First-principles data

With PBEsol, we obtain for a neutral Te-on-Se antisite (TeSe) in MgHg3Se2Te2 in Cmm2 (32-atom cell) a computed highest occupied to lowest unoccupied eigenvalue gap of 0.000 eV.
With r2SCAN+D3(BJ)+SOC, we obtain for Ag3GeS4 in I-42m an electronic density of states near the Fermi level (within about 0.4 eV) of 0.530 states/eV per atom.
Calculations on the (110) surface of Hf3TaMn4 in P4/mmm (8.7 Å film) with r2SCAN yield a magnetic moment of 0.9 μ_B/atom.
With HSE06, we obtain for a neutral Sc-on-Zr antisite (ScZr) in ScZr4 in C2/m (30-atom cell) an electronic density of states near the Fermi level (within about 0.4 eV) of 1.137 states/eV per atom.